Q: What does r2SCAN+rVV10 give for AmBrCl2 (space group Pm)?
A: The net magnetic moment is 1.50 μB per atom.

Q: What does DFT (r2SCAN) give for Hf1 Mo1 Zr1 (space group I4mm, no. 107)?
A: The net magnetic moment is 0.23 μB per atom.

Q: What does DFT (r2SCAN) give for Y2CoOs3 (space group R-3m)?
A: The net magnetic moment is 0.19 μB per atom.

Q: What does DFT (r2SCAN) give for Al3 Fe2 Pt1 (space group P4/mmm, no. 123)?
A: The net magnetic moment is 0.00 μB per atom.

Q: What does DFT (r2SCAN) give for Al1 Co2 Y5 (space group I4/mcm, no. 140)?
A: The net magnetic moment is 0.00 μB per atom.

Task: estimate the DFT (r2SCAN) result for Co8In (space group I4/mmm).
Answer: net magnetic moment 1.55 μB per atom

Task: estimate the DFT (r2SCAN) result for PbPaF6 (space group Fm-3m).
Answer: net magnetic moment 0.12 μB per atom

Q: What does DFT (r2SCAN) give for Te4 Ti1 Zr3 (space group Pmn21, no. 31)?
A: The net magnetic moment is 0.00 μB per atom.

Task: estimate the r2SCAN+U+rVV10 result for I8 In1 Mn3 (space group R-3m, no. 166).
Answer: net magnetic moment 1.22 μB per atom

Q: What does DFT (r2SCAN) give for C3 Co3 Ti4 Zr2 (space group C2/c, no. 15)?
A: The net magnetic moment is 0.00 μB per atom.

Q: What does r2SCAN+rVV10 give for C7H4EuO5P (space group Pna21)?
A: The net magnetic moment is 0.33 μB per atom.

Task: estimate the DFT (r2SCAN) result for Mg5 Sr1 Y4 (space group P4/mmm, no. 123).
Answer: net magnetic moment 0.03 μB per atom

Task: estimate the r2SCAN+rVV10 result for Br4 Ce1 Na1 (space group C2/m, no. 12).
Answer: net magnetic moment 0.17 μB per atom

Q: What does r2SCAN+rVV10 give for C8H16Cl2CuHg2N8 (space group P-1, no. 2)?
A: The net magnetic moment is 0.03 μB per atom.

Q: What does DFT (r2SCAN) give for YTiSb (space group P4/nmm)?
A: The net magnetic moment is 0.00 μB per atom.

Task: estimate the r2SCAN+U result for F6 Fe1 In2 Na1 (space group Fm-3m, no. 225).
Answer: net magnetic moment 0.00 μB per atom

Q: What does r2SCAN+U give for F6 Li1 Mo1 Pb1 (space group P-31c, no. 163)?
A: The net magnetic moment is 0.33 μB per atom.

Q: What does r2SCAN+rVV10 give for K3 Pu3 S8 Te1 (space group R-3m, no. 166)?
A: The net magnetic moment is 1.00 μB per atom.

Q: What does r2SCAN+rVV10 give for C16H12Br2CuN8 (space group P-1, no. 2)?
A: The net magnetic moment is 0.03 μB per atom.

Q: What does r2SCAN+rVV10 give for B4 Ce4 I5 (space group C2/m, no. 12)?
A: The net magnetic moment is 0.00 μB per atom.

Q: What does DFT (r2SCAN) give for Nb1 V3 W1 (space group C2/m, no. 12)?
A: The net magnetic moment is 0.04 μB per atom.

Q: What does r2SCAN+U give for Co3OF5 (space group Pmn21)?
A: The net magnetic moment is 0.00 μB per atom.

Task: estimate the r2SCAN+rVV10 result for C30H40FeN2S6 (space group P-1, no. 2).
Answer: net magnetic moment 0.00 μB per atom

Q: What does DFT (r2SCAN) give for Al3 Sn1 Ti12 (space group Pmmm, no. 47)?
A: The net magnetic moment is 0.84 μB per atom.

Q: What does r2SCAN+U+rVV10 give for Br6 Cl1 S1 V3 (space group Cm, no. 8)?
A: The net magnetic moment is 0.55 μB per atom.

Q: What does DFT (r2SCAN) give for BaCu2GaSe4 (space group I-42m)?
A: The net magnetic moment is 0.03 μB per atom.

Task: estimate the DFT (r2SCAN) result for Zr4Co3Zn (space group Pmm2).
Answer: net magnetic moment 0.00 μB per atom

Q: What does DFT (r2SCAN) give for Ag2SnF8 (space group C2/m)?
A: The net magnetic moment is 0.00 μB per atom.

Q: What does DFT (r2SCAN) give for LaCo2AlC (space group Cmcm)?
A: The net magnetic moment is 0.00 μB per atom.

Task: estimate the DFT (r2SCAN) result for Ba2 Gd1 O4 (space group I4/mmm, no. 139).
Answer: net magnetic moment 0.86 μB per atom

Q: What does DFT (r2SCAN) give for S1 Sc6 Se2 (space group P21/c, no. 14)?
A: The net magnetic moment is 0.00 μB per atom.

Task: estimate the DFT (r2SCAN) result for NiRh4ZnIn2 (space group P4/mmm).
Answer: net magnetic moment 0.28 μB per atom